{"compound": "cubic zirconium oxysulfide(001) slab", "system": "8.5 Å slab", "method": "LDA", "ionization potential (IP) [eV]": 5.01}
{"compound": "cuprite-type silver oxide(111) slab", "system": "11.1 Å slab", "method": "HSE06", "ionization potential (IP) [eV]": 5.83}